DFT results

compound & symmetry & theory & magnetic moment per atom [μB/atom] \\
\hline
Ba2 Bi1 I1 O3 & P4/nmm & r²SCAN+rVV10 & 0.0 \\